TiV3 in P4/nmm, tetragonal
functional: r2SCAN
rms Fermi velocity: 2.39 10⁵ m/s
plasma frequency along the a axis: 3.98 eV
plasma frequency for light polarized along b: 3.98 eV
plasma frequency along the c axis: 2.34 eV

SrRh2Ga2 (101) surface in Fddd, orthorhombic
functional: r2SCAN
specific surface energy: 1.2 J/m2

ordered Mg0.5Hg0.5Te in I-42d, tetragonal
functional: r2SCAN, static, by perturbation theory
powder average of the second-order non-linear coefficient d at zero frequency: 72.45 pm/V
largest static nonlinear optical coefficient d for parallel polarisations: 98.98 pm/V

CaVO2 in R-3m, rhombohedral, temperature: 300, mass of: Ca, mass: 137.0
functional: Boltzmann equation in r2SCAN+U, with Ca's mass set to 137
average frequency-normalised phonon broadening at 300 K from Boltzmann transport in r2SCAN+U with a modified mass for one element: 1.18 %
fraction of κL due to wave-like tunneling at 300 K from the r2SCAN+U Boltzmann transport equation with one element's atomic mass altered: 0.59 %
four-phonon scattering fraction for heat-carrying phonons at 300 K (BTE, r2SCAN+U, one element's mass changed): 5.0 %
mean free path above which phonons carry half of the heat at 300 K (Boltzmann transport equation, r²SCAN+U, altered mass for one element): 63.3 nm

Ta3W in Immm, (114) surface
functional: r2SCAN
E_vac − EF: 4.2 eV

Ru3GaGe2 in P4/mmm
functional: r2SCAN
enthalpy of formation: -0.3 eV/atom

m-lanthanum orthoniobate (010) surface
functional: r2SCAN+rVV10
ionisation energy: 7.2 eV

Sc2TaOs3 in Cmmm, orthorhombic
functional: r2SCAN
total magnetic moment per atom: 0.0 Bohr magnetons per atom

CaTb2S4 in I-42d, tetragonal
functional: r2SCAN
V/N: 21 A^3/atom

LaHo3S6 (10-1) surface in P21/m, monoclinic
functional: r2SCAN
specific surface energy: 0.8 J/m2

Cu3ScSe3 in R-3, rhombohedral, gap: HSE06, wavelength: 589, thickness: 500
functional: r2SCAN with independent particles and HSE06's gap, where absorption reaches 1 per μm
remark: by direct transitions alone, 0.21 eV above the indirect gap
absorption onset (α = 1 μm⁻¹): 1.99 eV

Ba3Sc(CO3)F7 in Cmcm, orthorhombic
functional: perturbation theory (r2SCAN)
clamped-ion permittivity ε∞ used for AMSET transport calculations: 2.5